r²SCAN gives dissolved Mo in Ni2Al3 (P-3m1) (rich limits set by the pure elements or spontaneous vacancies, ignoring other compounds) (remark: this method missed its lab check; this route is in doubt) an equilibrium activation energy for diffusion by the Ni vacancy mechanism, relative to its most stable site (Ni-rich limit) of 5.68 eV, an equilibrium Ea for Al-vacancy-assisted diffusion from the ground-state site, Ni-rich of 2.89 eV, an equilibrium Ea for Ni-vacancy-assisted diffusion from the ground-state site, Al-rich of 2.11 eV and an equilibrium activation energy for diffusion by the Al vacancy mechanism, relative to its most stable site (Al-rich limit) of 4.64 eV.